Within rev-vdW-DF2, adsorbed Al(CH3)F2 on Mo(110) (remark: some starts fell apart, so it may be short-lived) is found to have a shortest bond from adsorbate Al to surface Mo of 2.80 Å, a shortest bond from adsorbate F to surface Mo of 2.22 Å, a Al-C bond length within the adsorbate of 1.95 Å, a C-H bond length within the adsorbate of 1.10 Å and a Al-F bond length within the adsorbate of 1.79 Å.